DFT results

LaAgMoWO8 in I-4 by r²SCAN+rVV10 (remark: doubtful: it includes the strain energy of another functional's geometry) → mixing enthalpy with respect to I-4 LaAgMo2O8 and I-4 LaAgW2O8 -1.221 meV atom⁻¹